Computed values

* baddeleyite-type hafnia, Sr substitutional on Hf paired with a Sn substitutional on Hf, charge -1, spin 1/2, about C1 symmetry, nucleus: Sn with 6 O at 1.99 to 2.14 Å, part of the defect, 2.78 Å from the atom with the most spin: DD-PBE0 on HSE06 geometries (remark: this charge is never the stable one) N↑ − N↓ in the atom's Voronoi cell -0.006 electrons
* layered hexagonal (held flat) GaN with Ca on 18.8% of the cation sites and compensating vacancies on 6.25% of the N sites, stress-free, one quasi-random Ga39Ca9N45 cell: r2SCAN+rVV10 (remark: the same calculation in HSE06 missed its lab check) calculated bandgap (counting any defect levels) 0.70 eV
* 2H-molybdenum diselenide, Ba substitutional on Mo: G0W0 from r2SCAN + r2SCAN+rVV10 relaxation energies (remark: not converged with the cell's size; a doubtful quasiparticle; not checked against measurements) E(+/0) - E_VBM 0.20 eV
* amorphous In-Zn-O with In:Zn = 1:2, Zn atom (neighbours O at 1.94, 1.97, 2.08 and 2.22 Å; H at 1.75 Å; nearest metal Zn at 2.81 Å; 1.75 Å from the defect) at interstitial H (charge -1; as H on metal; nearest metals Zn at 1.8 Å, In at 2.0 Å, In at 2.1 Å, Zn at 2.9 Å and Zn at 2.9 Å): LAK on r2SCAN geometries (remark: such values missed their lab check; a learned potential made the glass; usually not the lowest form at this charge; includes a lasting rearrangement of the glass; the sign means little, as η is near 1) ⁶⁷Zn quadrupolar coupling constant C_Q -14.1 MHz, ηQ 0.91
* amorphous Ga-Zn oxide (Ga:Zn = 2:1), Ga atom (bonded to 4 O at 1.80 to 1.92 Å), defect-free, quenched sample 6: LAK on r2SCAN geometries (remark: such values missed their lab check; a learned potential made the glass) nuclear quadrupole coupling constant C_Q of ⁷¹Ga -23.3 MHz
* AlH3F* → AlH3* + F* step on Al-terminated D0₂₃-ZrAl3(110): harmonic transition-state theory on optB88-vdW//rev-vdW-DF2 (remark: the same calculation in rev-vdW-DF2 missed its lab check on barriers) log10 of the forward rate constant in s⁻¹ at 200 °C 11.2, log10 of the forward rate constant in s⁻¹ at 300 °C 11.5, log10 of the forward rate constant in s⁻¹ at 400 °C 11.7, log10(k_rev/s⁻¹) at 300 °C, per site at unit coverages 9.5
* reaction of water with Si(SiH3)3-Cl (a cluster model for silicon previously etched with a halogen) that breaks the Si-Cl bond in aqueous solution, microsolvated by 2 additional waters, in pure water, associative channel: r2SCAN-D4/SMD//B3LYP-D4 (remark: this method missed its lab check; no saddle was found, so a constrained structure stands in for it) ΔG_TS1 relative to the sum of the isolated reactants (Si–O bond making, T = 25 °C) 25.6 kJ mol⁻¹
* rutile tin dioxide in P42/mnm, Ca substitutional on Sn, charge 0, spin 1, about C2v symmetry, nucleus: Sn with 6 O at 1.96 to 2.14 Å, 2.14 Å from the atom with the most spin, mean of 2 alike: r2SCAN on HSE06 geometries (remark: the isotropic part lacks core polarization) isotropic ¹¹⁹Sn hyperfine coupling constant A_iso 62.7 MHz, axial component b of the tin-119 hyperfine tensor (A∥ = A_iso + 2b) 2.75 MHz